DFT-r2SCAN run on CoSi(201) (B20 phase) with a clean, flat Si-terminated surface, terminated with the top layer 0.37 Å above the next ((Si)) layer, (1×1) surface cell (remark: not checked against measurements; leaves out conduction by topological surface states; a lower electronic state was found but not used) finished: R_inter (fraction of electrons reflected into another band) = 0.33
DFT-r2SCAN run on step-free, uncovered LaSi2(100) surface (ThSi2 prototype), primitive surface mesh (remark: not checked against measurements; a lower electronic state was found but not used) finished: R_inter (fraction of electrons reflected into another band) = 0.34
DFT-r2SCAN run on Rh-terminated RhAl(100) surface, CsCl structure type, atomically flat and clean, primitive surface mesh (remark: not checked against measurements) finished: R_inter (fraction of electrons reflected into another band) = 0.01
DFT-r2SCAN run on Al-terminated Os2Al3-type Os2Al3(001) with a flat, clean surface, terminated with the top layer 1.26 Å above the next ((Os)) layer, (1×1) surface cell (remark: not checked against measurements) finished: R_inter (fraction of electrons reflected into another band) = 0.00
DFT-r2SCAN run on Mo-terminated A15 Mo3Al(110) with a flat, clean surface, terminated with the top layer 0.87 Å above the next ((Al)) layer, (1×1) surface cell (remark: not checked against measurements) finished: R_inter (fraction of electrons reflected into another band) = 0.35
DFT-r2SCAN run on L12 Ni3Si(111) with a flat, clean surface, primitive surface cell (remark: not checked against measurements) finished: R_inter (fraction of electrons reflected into another band) = 0.31
DFT-r2SCAN run on pristine Al-terminated (10-11) surface of R-3c Al5Mo, cut with its top layer 0.32 Å above the next (Al) layer, termination variant 1, primitive surface cell (remark: not checked against measurements) finished: R_inter (fraction of electrons reflected into another band) = 0.31
DFT-r2SCAN run on C40 TaSi2(0001) with a flat, clean surface, primitive surface mesh (remark: not checked against measurements) finished: R_inter (fraction of electrons reflected into another band) = 0.08